{"compound": "hexagonal NaLi5", "space_group": "P-62m", "method": "DFT-LDA", "remark": "doubtful: it includes the strain energy of another functional's geometry", "ΔH_mix from the P63/mmc end members Na and Li [meV per atom]": 32.59}